DFT results

single Fe adatom at a close-packed step of V(110) by GGA-PBEsol (remark: the same calculation in r2SCAN+rVV10 missed its lab check on metal adatoms; functionals disagree on its spin; one such structure, met by chance) → E_ads (free-atom reference) after it has entered or rearranged the surface -6.090 eV
a single Bi adatom on Si(111), with one F on each top Si atom by r2SCAN+rVV10 (remark: this method missed its lab check on metal adatoms; an idealized termination; one such structure, met by chance) → E_ads (free-atom reference) after it has entered or rearranged the surface -0.558 eV
isolated Co adatom on the bare InP(110) surface by r2SCAN+rVV10 (remark: this method missed its lab check on metal adatoms; one such structure, met by chance) → E_ads (free-atom reference) after it has entered or rearranged the surface -3.543 eV
single adatom of Co at a step of type A (square microfacet) on Zn(0001) by r2SCAN+rVV10 (remark: this method missed its lab check on metal adatoms; one such structure, met by chance) → E_ads (free-atom reference) after it has entered or rearranged the surface -4.039 eV